When ZrO2:Al,F (antipolar Pbca, Al = 12.5% of cations, F = 6.25% of anions) (stress-free, one quasi-random Zr28Al4O60F4 cell) is calculated with r2SCAN+rVV10, the effective CN of Al is 4.9, the average bond distance of Al to its bonded neighbors is 1.895 Å, the effective CN of Zr is 6.7, the average bond distance of Zr to its bonded neighbors is 2.140 Å, the effective CN of O is 3.3 and the average bond distance of O to its bonded neighbors is 2.103 Å.

We ran r2SCAN+rVV10 on wurtzite-structure AlN containing 16.7 at.% magnesium and 16.7 at.% titanium relative to total cations ((0001) film at +2% biaxial strain, one quasi-random Al32Mg8Ti8N48 cell) and found that its effective CN of Al is 3.9, its average bond distance of Al to its bonded neighbors is 1.908 Å, its effective CN of Mg is 3.9, its average bond distance of Mg to its bonded neighbors is 2.070 Å, its effective CN of Ti is 3.9 and its average bond distance of Ti to its bonded neighbors is 1.933 Å.

We ran r2SCAN+rVV10 on perovskite BiAlO3 (stress-free, space group R3c) (remark: not checked against measurements) and found that its effective coordination number (ECN) of aluminum is 5.9, its maximum Al displacement from the ideal position is 0.15 Å and its maximum O displacement from the ideal position is 0.22 Å.

We ran r2SCAN+rVV10 on AlN in the wurtzite structure with 12.5% Mg and 12.5% Zr cation substitution in the form of all-dopant cation columns along the c direction (stress-free, Al36Mg6Zr6N48 cell) and found that its effective CN of Al is 4.0, its average bond distance of Al to its bonded neighbors is 1.898 Å, its effective CN of Zr is 4.1, its average bond distance of Zr to its bonded neighbors is 2.078 Å, its effective CN of Mg is 3.9 and its average bond distance of Mg to its bonded neighbors is 2.065 Å.

When yttrium-doped zinc blende Al0.75Sc0.25N, 16.7 at.% on the cation sublattice (stress-free, one quasi-random Al28Sc12Y8N48 cell) is calculated with r2SCAN+rVV10, the effective CN of Al is 4.0, the average bond distance of Al to its bonded neighbors is 1.924 Å, the effective CN of Sc is 4.0, the average bond distance of Sc to its bonded neighbors is 2.079 Å, the effective CN of Y is 4.0 and the average bond distance of Y to its bonded neighbors is 2.218 Å.

When nonpolar layered hexagonal AlN in which the layers are held flat and lanthanum substitutes for 8.33% of all cations while occupying only alternate basal layers (stress-free, Al44La4N48 cell) is calculated with r2SCAN+rVV10, the effective CN of Al is 4.4, the average bond distance of Al to its bonded neighbors is 1.958 Å, the effective CN of La is 4.8, the average bond distance of La to its bonded neighbors is 2.313 Å, the effective CN of N is 4.2 and the average bond distance of N to its bonded neighbors is 1.964 Å.

We ran r2SCAN+rVV10 on La-substituted Al0.67Sc0.33N in the rocksalt structure (La cation-site fraction 4.17%) (stress-free, one quasi-random Al30Sc16La2N48 cell) and found that its effective CN of Al is 5.6, its average bond distance of Al to its bonded neighbors is 2.079 Å, its effective CN of Sc is 5.8, its average bond distance of Sc to its bonded neighbors is 2.181 Å, its effective CN of La is 5.9 and its average bond distance of La to its bonded neighbors is 2.331 Å.

When wurtzite-structure AlN containing 8.33 at.% zinc and 8.33 at.% hafnium relative to total cations ((0001) film at +1% biaxial strain, one quasi-random Al40Zn4Hf4N48 cell) is calculated with r2SCAN+rVV10, the effective CN of Al is 4.0, the average bond distance of Al to its bonded neighbors is 1.903 Å, the effective CN of Zn is 3.9, the average bond distance of Zn to its bonded neighbors is 2.047 Å, the effective CN of Hf is 4.0 and the average bond distance of Hf to its bonded neighbors is 2.046 Å.

We ran r2SCAN+rVV10 on wurtzite-structure AlN containing 8.33 at.% calcium and 8.33 at.% titanium relative to total cations ((0001) film at +2% biaxial strain, one quasi-random Al40Ca4Ti4N48 cell) and found that its effective CN of Al is 3.9, its average bond distance of Al to its bonded neighbors is 1.912 Å, its effective CN of Ca is 4.1, its average bond distance of Ca to its bonded neighbors is 2.265 Å, its effective CN of Ti is 4.0 and its average bond distance of Ti to its bonded neighbors is 1.952 Å.

When wurtzite AlN with Be on 12.5% of the cation sites and Hf on 12.5% of the cation sites (stress-free, one quasi-random Al36Be6Hf6N48 cell) is calculated with r2SCAN+rVV10, the effective CN of Al is 4.0, the average bond distance of Al to its bonded neighbors is 1.892 Å, the effective CN of Hf is 4.0, the average bond distance of Hf to its bonded neighbors is 2.035 Å, the effective CN of Be is 3.8 and the average bond distance of Be to its bonded neighbors is 1.825 Å.

We ran r2SCAN+rVV10 on AlN in the wurtzite structure with 25% Mg and 25% Zr cation substitution in the form of all-dopant cation columns along the c direction (stress-free, Al24Mg12Zr12N48 cell) and found that its effective CN of Al is 4.0, its average bond distance of Al to its bonded neighbors is 1.904 Å, its effective CN of Mg is 3.9, its average bond distance of Mg to its bonded neighbors is 2.086 Å, its effective CN of Zr is 4.2 and its average bond distance of Zr to its bonded neighbors is 2.093 Å.

When tetragonal (P42/nmc) ZrO2 with Al on 6.25% of the cation sites, Sc on 6.25% of the cation sites and compensating vacancies on 3.12% of the O sites (stress-free, one quasi-random Zr28Al2Sc2O62 cell) is calculated with r2SCAN+rVV10 (remark: the tetragonal cell is distorted, and is tetragonal only on average), the effective CN of Al is 4.0, the average bond distance of Al to its bonded neighbors is 1.801 Å, the effective CN of Zr is 6.6, the average bond distance of Zr to its bonded neighbors is 2.146 Å, the effective CN of Sc is 6.0 and the average bond distance of Sc to its bonded neighbors is 2.142 Å.

We ran r2SCAN+rVV10 on layered hexagonal AlN doped with 16.7 cat% La, held flat (clamped to the wurtzite phase's (0001) plane at +1% biaxial strain, one quasi-random Al40La8N48 cell) and found that its effective CN of Al is 3.5, its average bond distance of Al to its bonded neighbors is 1.865 Å, its effective CN of La is 4.0, its average bond distance of La to its bonded neighbors is 2.324 Å, its effective CN of N is 3.0 and its average bond distance of N to its bonded neighbors is 1.864 Å.

When layered hexagonal AlN doped with 25 cat% Sc, held flat (clamped to the wurtzite phase's (0001) plane at +2% biaxial strain, one quasi-random Al36Sc12N48 cell) is calculated with r2SCAN+rVV10, the effective CN of Al is 4.0, the average bond distance of Al to its bonded neighbors is 1.901 Å, the effective CN of Sc is 4.6, the average bond distance of Sc to its bonded neighbors is 2.067 Å, the effective CN of N is 4.0 and the average bond distance of N to its bonded neighbors is 1.935 Å.

We ran r2SCAN+rVV10 on Al0.67Sc0.33N in the sodium chloride structure with Be occupying 6.25% of the cation positions and 2.08% of the N positions left vacant to balance the charge (stress-free, one quasi-random Al29Sc16Be3N47 cell) and found that its effective CN of Al is 5.7, its average bond distance of Al to its bonded neighbors is 2.058 Å, its effective CN of Sc is 5.8, its average bond distance of Sc to its bonded neighbors is 2.159 Å, its effective CN of Be is 3.0 and its average bond distance of Be to its bonded neighbors is 1.761 Å.

We ran r2SCAN+rVV10 on In-substituted Al0.67Sc0.33N in the rocksalt structure (In cation-site fraction 2.08%) (stress-free, one quasi-random Al31Sc16InN48 cell) and found that its effective CN of Al is 5.8, its average bond distance of Al to its bonded neighbors is 2.070 Å, its effective CN of Sc is 5.9, its average bond distance of Sc to its bonded neighbors is 2.165 Å, its effective CN of In is 5.9 and its average bond distance of In to its bonded neighbors is 2.198 Å.

We ran r2SCAN+rVV10 on rock salt AlN with Zn on 8.33% of the cation sites and Zr on 8.33% of the cation sites (stress-free, one quasi-random Al40Zn4Zr4N48 cell) and found that its effective CN of Al is 5.9, its average bond distance of Al to its bonded neighbors is 2.038 Å, its effective CN of Zr is 5.9, its average bond distance of Zr to its bonded neighbors is 2.145 Å, its effective CN of Zn is 5.8 and its average bond distance of Zn to its bonded neighbors is 2.140 Å.

We ran r2SCAN+rVV10 on wurtzite Al0.75Sc0.25N with Ca on 18.8% of the cation sites and compensating vacancies on 6.25% of the N sites (stress-free, one quasi-random Al27Sc12Ca9N45 cell) and found that its effective CN of Al is 3.9, its average bond distance of Al to its bonded neighbors is 1.924 Å, its effective CN of Ca is 4.3, its average bond distance of Ca to its bonded neighbors is 2.348 Å, its effective CN of Sc is 4.4 and its average bond distance of Sc to its bonded neighbors is 2.116 Å.

We ran r2SCAN+rVV10 on wurtzite AlN with Ti on 4.17% of the cation sites and C on 4.17% of the anion sites (stress-free, one quasi-random Al46Ti2C2N46 cell) and found that its effective CN of Al is 4.0, its average bond distance of Al to its bonded neighbors is 1.895 Å, its effective CN of Ti is 4.0, its average bond distance of Ti to its bonded neighbors is 1.939 Å, its effective CN of N is 4.0 and its average bond distance of N to its bonded neighbors is 1.895 Å.

When lanthanum-doped wurtzite Al0.67Sc0.33N (16.7% of cation sites) ((0001) film at 0% biaxial strain, one quasi-random Al24Sc16La8N48 cell) is calculated with r2SCAN+rVV10, the effective CN of Al is 3.9, the average bond distance of Al to its bonded neighbors is 1.922 Å, the effective CN of Sc is 4.1, the average bond distance of Sc to its bonded neighbors is 2.112 Å, the effective CN of La is 4.2 and the average bond distance of La to its bonded neighbors is 2.377 Å.

We ran r2SCAN+rVV10 on zinc blende Al0.75Sc0.25N with Zn on 2.08% of the cation sites and O on 2.08% of the anion sites (stress-free, one quasi-random Al35Sc12ZnN47O cell) and found that its effective CN of Al is 4.0, its average bond distance of Al to its bonded neighbors is 1.906 Å, its effective CN of Sc is 4.0, its average bond distance of Sc to its bonded neighbors is 2.062 Å, its effective CN of Zn is 3.8 and its average bond distance of Zn to its bonded neighbors is 2.012 Å.

When monoclinic (P21/c) Hf0.5Zr0.5O2 with Al on 3.12% of the cation sites, Sc on 3.12% of the cation sites and compensating vacancies on 1.56% of the O sites (stress-free, one quasi-random Hf15Zr15AlScO63 cell) is calculated with r2SCAN+rVV10, the effective CN of Al is 4.9, the average bond distance of Al to its bonded neighbors is 1.908 Å, the effective CN of Hf is 6.7, the average bond distance of Hf to its bonded neighbors is 2.124 Å, the effective CN of Zr is 6.6 and the average bond distance of Zr to its bonded neighbors is 2.135 Å.

When lanthanum-doped wurtzite AlN (33.3% of cation sites) ((0001) film at +1% biaxial strain, one quasi-random Al32La16N48 cell) is calculated with r2SCAN+rVV10, the effective CN of Al is 3.9, the average bond distance of Al to its bonded neighbors is 1.937 Å, the effective CN of La is 4.0, the average bond distance of La to its bonded neighbors is 2.379 Å, the effective CN of N is 3.0 and the average bond distance of N to its bonded neighbors is 1.962 Å.

We ran r2SCAN+rVV10 on ytterbium-doped wurtzite AlN (25% of cation sites) (stress-free, one quasi-random Al36Yb12N48 cell) and found that its effective CN of Al is 4.0, its average bond distance of Al to its bonded neighbors is 1.910 Å, its effective CN of Yb is 4.0, its average bond distance of Yb to its bonded neighbors is 2.181 Å, its effective CN of N is 3.6 and its average bond distance of N to its bonded neighbors is 1.941 Å.